Simulation summary

We ran PET-OMAD, anharmonic (SCPH), static frequency at 300 K, on a structure that the potential relaxed and DFT didn't on thallium gallium diselenide (TlGaSe2) [I4/mcm, No. 140] (temperature: 300) and found that its static-limit frequency of the softest q = 0 optical phonon at 300 K from SCPH with a machine-learned force field is 21 cm-1.

We ran PET-OMat, anharmonic (SCPH), static frequency at 300 K, on a structure that the potential relaxed and DFT didn't on actinium iodide (AcI3) [P21/m, No. 11] (temperature: 300) and found that its static-limit frequency of the softest q = 0 optical phonon at 300 K from SCPH with a machine-learned force field is 8 cm-1.